Calculated properties

BLYP predicts that Cu₂NiCo (Cm) has an electronic DOS in a window of about ±0.4 eV centered on the Fermi energy of 0.998 states/eV per atom, a spin polarization near E_F of -62.58 % and a largest on-site spin moment of 1.619 μ_B.
LAK predicts that epsilon-FeSi-type nickel monosilicide has an electronic DOS in a window of about ±0.4 eV centered on the Fermi energy of 0.333 states/eV per atom.
LDA gives an As substitutional on Se in ZrSeTe (P6̄m2) (1 out of 8) an electronic DOS in a window of about ±0.4 eV centered on the Fermi energy of 0.452 states/eV per atom.
r2SCAN predicts that a Cl substitutional on O in a sheet of vanadium(III) oxide bromide (VOBr) (12.5% Cl doping) has an electronic DOS in a window of about ±0.4 eV centered on the Fermi energy of 0.403 states/eV per atom, a spin polarization near E_F of 100 %, a M_tot per cell of 17 μ_B and a largest on-site spin moment of 1.635 μ_B.
r²SCAN+rVV10 predicts that V₂Mo₂SeTe₇ (P3m1) has an electronic DOS in a window of about ±0.4 eV centered on the Fermi energy of 0.266 states/eV per atom, a spin polarization near E_F of 23.38 % and a largest on-site spin moment of 1.174 μ_B.
SCAN gives a Fe substitutional on Co in HfCo₂Si₂ (I4/mmm) (25% Fe doping) an electronic DOS in a window of about ±0.4 eV centered on the Fermi energy of 0.450 states/eV per atom.
PBE predicts that Si₃C₂Ge (I4̄m2) has an electronic DOS in a window of about ±0.4 eV centered on the Fermi energy of 0.199 states/eV per atom.
r²SCAN+D3(BJ) predicts that a neutral Se antisite on the S site (next to 2 Hf and 1 Ti) in TiHfS₂Se₂ (Pm) (calculated in a cell of 24 atoms) (remark: doubtful: the average over energy may be far from the value at the Fermi level itself, and can even change the other way) has an electronic DOS in a window of about ±0.4 eV centered on the Fermi energy of 0.108 states/eV per atom.
LDA predicts that N substituting for C in HfTaC2 (R-3m) (7.14% N) has an electronic DOS in a window of about ±0.4 eV centered on the Fermi energy of 0.270 states/eV per atom.
PBEsol predicts that As substituting for Si (site 7 of 8) in HfTi3Si4 (Pm) (6.25% As) has an electronic DOS in a window of about ±0.4 eV centered on the Fermi energy of 0.389 states/eV per atom.
PBEsol gives a neutral N vacancy defect (next to 2 Hf and 4 Ti) in Ti₄HfN₅ (C2/m) (calculated in a cell of 30 atoms) an electronic DOS in a window of about ±0.4 eV centered on the Fermi energy of 0.408 states/eV per atom.
LDA predicts that a Sb substitutional on S (next to 3 Nb) in WNbS₄ (P6̄m2) (6.25% Sb doping) has an electronic DOS in a window of about ±0.4 eV centered on the Fermi energy of 0.338 states/eV per atom.
WC gives a P substitutional on Te (5-fold site) in a sheet of lanthanum tritelluride (LaTe₃) (1 out of 24) an electronic DOS in a window of about ±0.4 eV centered on the Fermi energy of 0.329 states/eV per atom.
PBEsol predicts that a two-dimensional structure of SnGeTe₃Se has an electronic DOS in a window of about ±0.4 eV centered on the Fermi energy of 0.523 states/eV per atom and a ΔE_mix vs. isostructural 2D SnGeSe₄ and 2D SnGeTe₄ of 16.12 meV per atom.
r2SCAN predicts that an Al substitutional on Mg in Ni₃Mg₃As₄ (R3m) (1 out of 9) has an electronic DOS in a window of about ±0.4 eV centered on the Fermi energy of 0.421 states/eV per atom.
PBE predicts that MoTa₂N₃ (R32) has an electronic DOS in a window of about ±0.4 eV centered on the Fermi energy of 0.348 states/eV per atom.